GGA-PBE predicts that a substitutional Zr impurity at the vanadium site (Zr_V) in tetragonal lanthanum vanadate in I4₁/amd (1 out of 6) has a largest on-site spin moment of 0.106 μ_B.